| formula | space group | case | method | remark | κ_lat at 300 K with defect-induced IFC changes alone (defect mass set to zero) [W/(m·K)] |
|---|---|---|---|---|---|
| magnesium oxide | #225 | point defect As_i, 1E20 defects/cc, defect charge -1, free-carrier scattering off | r2SCAN + T-matrix and Boltzmann transport | this method missed its lab check on dopants that give free carriers; the defect's scattering is probably a little low | 28.7 |